Calculated properties

| Formula | Case | Functional | Remark | Result |
|---|---|---|---|---|
| gas-phase ion-pair formation e⁻ + WCl5(NMe3) → WCl5⁻ + NMe3⁺ + e⁻ | - | B2GP-PLYP-D3(BJ)//ωB97X-D3(BJ) | not checked against measurements | thermodynamic threshold energy at 0 K 5.66 eV |
| reactant complex (RC) for the ligand-exchange reaction HfH2(CH3O)2 + BH3 → HfH3(CH3O) + BH2OCH3 in the gas phase | singlet state | r2SCAN-D4//ωB97X-D3(BJ) | not checked against measurements | relative enthalpy at 298 K (vs. separated reactants) -235.8 kJ mol⁻¹ |
| amorphous Ga-Zn oxide (Ga:Zn = 2:1) | Ga atom (neighbours O at 1.84, 1.90 and 1.94 Å; H at 1.56 Å; nearest metal Ga at 2.98 Å; 1.56 Å from the defect) at an O vacancy holding one H (charge +1; as H on metal; the missing O was bonded to 3 Ga; nearest metals Ga at 1.6 Å, Ga at 2.7 Å, Ga at 3.2 Å, Ga at 3.4 Å and Zn at 3.4 Å) | LAK on r2SCAN geometries | such values missed their lab check; a learned potential made the glass; the sign means little, as η is near 1 | ⁷¹Ga quadrupole coupling constant (C_Q) -27.9 MHz; asymmetry parameter η of the electric field gradient tensor 0.92 |
| orthorhombic Hf0.5Zr0.5O2 between TiN(111) electrodes with 5.6 more O per nm² | added Cl atom (bonded to 3 Ti at 2.35 to 2.63 Å and 2 Hf at 2.42 to 2.56 Å; 1.5 Å into the orthorhombic Hf0.5Zr0.5O2 from the electrode's outer plane that the polarization points towards) at Cl on O's site (1.5 Å into the orthorhombic Hf0.5Zr0.5O2 from the electrode's outer plane that the polarization points towards) in a stack | r2SCAN ΔSCF | atoms' shifts narrowly missed their lab check; one small model of the interface; the oxide has a head-to-head domain wall; the oxide's binding energies are probably too high | Cl 2p3/2 XPS peak position in binding energy (EF = 0, calibrated to one measured peak) 201.92 eV |